Simulation summary

Within r2SCAN+rVV10, Ga₂ZnTe₃S (P1) is found to have a pressure derivative of the band gap of 7.0 meV/GPa, a calculated band-gap deformation potential dE_g/d ln V of -0.28 eV and a modulus of hydrostatic compression of 39.5 GPa.
Cu₂BiYO₂S₂ (P4mm) was studied in DFT (r2SCAN), where its pressure derivative of the band gap equals 56.4 meV/GPa, its calculated band-gap deformation potential dE_g/d ln V equals -5.34 eV, its calculated volume deformation potential of the minimum direct band gap equals -6.37 eV and its modulus of hydrostatic compression equals 94.6 GPa.